{"formula": "Pca2₁ HfO2 with 6.25% Ti on the cation sites", "case": "(111) epitaxial film, biaxial strain of -2%, alloy modelled by one Hf30Ti2O64 SQS, spatially uniform switching by oxygen transit through the metal planes, via Pbcm", "xc": "r²SCAN+rVV10", "mean anion displacement relative to the cations [Å]": 0.652, "path-averaged effective charge of an anion [e]": -2.03}